3R-CuAlO₂, point defect Ru_Al, 1 in 7 by HSE06 hybrid DFT -> lattice constant a 2.894 Å, lattice constant c 16.93 Å, mean distance from the doped site to its 6 nearest neighbours 2.040 Å, change in volume per atom 2.775 %
SnPt₂SSe₅ [Cm] by r2SCAN+D3(BJ) -> calculated band gap 0.71 eV
NaCN₄H₃O [Pmma], 2D slab, 2 layers by r2SCAN meta-GGA -> calculated band gap 5.20 eV
Ta₃NbV₂C₆ [P3m1], point defect Vac_C× (site 4 of 6), 48-atom cell, from the pure elements by r2SCAN meta-GGA (remark: doubtful) -> defect formation energy 0.36 eV
(100)-oriented wurtzite-derived BeSiN₂ surface, 10.0 Å film by DFT (PBEsol) -> surface energy 2.57 J/m²
ZrPdGe [Pnma], point defect Al_Ge, 1 in 8 by r2SCAN+SOC (remark: doubtful: it includes the strain energy of another functional's geometry) -> substitution energy 0.62 eV
CuBiMo₂O₈ [P1], point defect Biᵢ×, 36-atom cell by DD-PBE0 -> calculated widest gap near the Fermi level 1.252 eV, calculated gap between filled and empty levels 1.252 eV, net spin moment of the cell 1 μB, largest spin moment on one atom 0.489 μB
Y₈SnSb₃Te₄ [R-3m], point defect V_Sb×, 32-atom cell by r2SCAN+SOC -> density of states within about 0.4 eV of the Fermi level 0.398 states/eV per atom
PbGe₃STe₃ [Cm] by MGGAC -> hole mass (harmonic mean over directions) 0.269 m_e
Ga8Te2Se5S [P1], Cl substituting for Te (site 2 of 2), 1 in 4 by rVV10 -> calculated gap between filled and empty levels 0.000 eV
wolframite-type ScTaO4 [P2/c] by r2SCAN meta-GGA -> lattice constant a 4.807 Å, lattice constant b 5.690 Å, lattice constant c 5.111 Å
In₆AlN₇ [R3m] by r2SCAN meta-GGA -> lattice constant a 3.469 Å, lattice constant c 59.84 Å
Ir₂Pt₂Ni [C2/m] by SevenNet-l3i5 (machine-learned potential) -> volume 14.4 Å³ per atom
Ca4Y7PbO16 [C2], middle pair by SevenNet-l3i5+D3(BJ) (machine-learned potential) -> interaction energy of the pair (negative for attraction) -0.153 eV
Au₈Ag, (110)-oriented film, about 12 Å thick ({100} on the underlying cubic axes), with Cu for the outermost Au by r2SCAN meta-GGA -> density of states within about 0.2 eV of the Fermi level 0.304 states/eV per atom
In3GaAl2As6 [Pm], Ge substituting for Al (site 2 of 2), 1 in 4 by PET-MAD-S 1.6 (machine-learned potential) -> substitution energy 1.38 eV
Li₃Tl [Fm-3m], point defect V_Li× (next to 8 Li), 32-atom cell, Li-rich by vdW-DF (remark: doubtful: it includes the strain energy of another functional's geometry) -> defect formation energy 0.67 eV
HP-Bi₂O₃, point defect Si_Bi (3-fold site), 1 in 16 by HSE06 hybrid DFT (remark: doubtful) -> calculated widest gap near the Fermi level 2.376 eV, net spin moment of the cell 0.500 μB, largest spin moment on one atom 0.045 μB [experiment: undoped Bi2O3 (α): band gap = 2.85 eV (indirect)]
CaPbO3 [Pnma], (001) surface, 8.5 Å film by MS0 (remark: doubtful: it includes the strain energy of another functional's geometry) -> surface energy 0.92 J/m²
TiAgAl2 [I-4m2] by r2SCAN meta-GGA -> volume 16.2 Å³ per atom
sanguite (KCuCl₃), (001)-oriented surface, 8.6 Å film by DFT (PBEsol) (remark: not the ground state; doubtful) -> net moment 0.04 μB per atom
Cd₄Zn₂Se₃STe₂ [Cm] by DFT (PBEsol) -> calculated band gap 0.00 eV
BaZn₃Ga₄ [P4/mmm], point defect V_Ba×, 32-atom cell, from the pure elements by DFT (PBEsol) -> defect formation energy 3.41 eV
Ru₅Ni₂Al₇ [P4/mmm] by HSE06 hybrid DFT -> bulk modulus 205 GPa
(010)-oriented ScTi₂N₂ surface [Immm], 10.3 Å film by r2SCAN meta-GGA -> surface energy 1.85 J/m²
Cd₃Hg₂STe₄ [P1] by Stillinger-Weber (force field) -> volume 31.9 Å³ per atom
Pt4Ni4Ga [I4/mmm], (100) surface, 7.8 Å film by DFT-LDA (remark: doubtful: it includes the strain energy of another functional's geometry) -> surface energy 2.96 J/m²
RuPt [R-3m] by TM (remark: doubtful: it includes the strain energy of another functional's geometry) -> energy of formation -0.01 eV per atom
Hf6Sb2As [P-62m] by DFT (PBEsol) -> energy of formation -0.61 eV per atom
ThAu₂In, (110)-oriented film, about 12 Å thick, with Ag for the outermost Au by HSEsol -> work function 3.96 eV
Sn₃Ge₃N₈ [Imm2] by DFT (PBEsol) -> hole mass (harmonic mean over directions) 0.756 m_e, shear modulus (Hill average) 116.1 GPa, Young's modulus (Hill average) 290.7 GPa, Poisson's ratio (Hill average) 0.253, Vickers hardness (empirical estimate) 17.53 GPa, longitudinal speed of sound in a polycrystal 7.072 km/s
CsRb₃Mg₄P₄ [I4mm] by DFT (PBEsol) -> energy of formation -0.64 eV per atom